Computed values

LiPbGaF₆ (space group P312, no. 149) by r²SCAN → ⟨q_Bader⟩(Li) 0.92 e, ⟨q_Bader⟩(Pb) 1.67 e, ⟨q_Bader⟩(Ga) 2.19 e, ⟨q_Bader⟩(F) -0.80 e
Sc₄HfRu₅ (space group P4/mmm, no. 123) by r²SCAN → Im ε_inter at ħω = 0.5 eV 34, Im ε_inter at ħω = 0.75 eV 12, Im ε_inter at ħω = 1 eV 4.4, Im ε_inter at ħω = 1.25 eV 2.7, Im ε_inter at ħω = 1.5 eV 6.8, Im ε_inter at ħω = 2 eV 11
PbEu₂SnTe₄ (space group P4/mmm, no. 123) by r2SCAN+rVV10 → occupied Te 5p band center relative to the valence band maximum -3.07 eV
CdSnSCl₂ (space group Cmcm, no. 63) by r2SCAN+rVV10 → pressure derivative of the band gap -41.2 meV/GPa, calculated band gap volume deformation potential 1.16 eV, calculated slope of the minimum direct gap vs. ln(V/V_0) 2.24 eV, bulk modulus of elasticity 28.2 GPa
Ba₂Au₃Ga (space group Fmmm, no. 69) by r²SCAN → unscreened plasma energy of the conduction electrons 3.27 eV, minimum unscreened plasma energy over polarizations 2.46 eV, lowest-energy plasmon 7.30 eV, plasmonic quality factor −ε_1/ε_2 at 633 nm 0.45, percentage of solar radiation absorbed by an opaque slab 42 %, visible light transmittance of a 10 nm film 39 %
HfRhAu₂ (space group P4/nmm, no. 129) by r²SCAN → DOS(E_F) (with SOC) 0.46 per eV per atom
Y₃Ni₂Sn₃ (space group Cmcm, no. 63) by r²SCAN → ⟨q_Bader⟩(Y) 1.62 e, ⟨q_Bader⟩(Ni) -0.92 e, ⟨q_Bader⟩(Sn) -1.00 e
NpO₂I (space group P2₁/m, no. 11) by r2SCAN+rVV10 → calculated minimum vertical gap between the valence and conduction bands 0.45 eV, calculated E_gap with SO coupling 0.26 eV
Y₄SbS₂ (space group Cmcm, no. 63) by r²SCAN → wavelength of the reflectance dip 420 nm, R at the reflectance dip 28 %
Cs₂SrU₃Se₈ (space group R3m, no. 160) by r2SCAN+rVV10 shifted to the HSE06 gap → static refractive index n(0) 2.20, electronic dielectric constant 4.84, real part of the complex refractive index at 589 nm 2.51, long-wavelength birefringence 0.400, birefringence Δn at 589 nm 0.759, direct absorption edge (α = 1 μm⁻¹) 2.56 eV
V₆GaSi (space group Pm3̄, no. 200) by r²SCAN → enthalpy of formation -0.37 eV/atom
CePd₂Ga₂ (space group P4/nmm, no. 129) by r²SCAN → Pd–Ga nearest-neighbor distance 2.49 angstrom, Ce–Pd nearest-neighbor distance 3.30 angstrom
MgVF₄ (space group Cmmm, no. 65) by r2SCAN+U → max. atomic-sphere spin moment m_s 2.28 Bohr magnetons
Y₃Mg₃Ir₂Ag (space group P6̄2m, no. 189) by r²SCAN → plasma frequency ω_p 3.26 eV, root-mean-square Fermi velocity 3.73 ×10⁵ m/s, ρλ 19.5 ×10⁻¹⁶ Ω m², minimum plasma frequency 2.68 eV, largest principal plasma frequency 4.17 eV, ρ × λ (best axis) 11.4 ×10⁻¹⁶ Ω m²
CaSc₃S₄ (space group Cmmm, no. 65) by r²SCAN → ⟨q_Bader⟩(Ca) 1.41 e, ⟨q_Bader⟩(Sc) 1.65 e, ⟨q_Bader⟩(S) -1.59 e
C16H13Cl (space group P-1) by HSE → calculated minimum vertical gap between the valence and conduction bands 4.09 eV, calculated E_gap with SO coupling 4.01 eV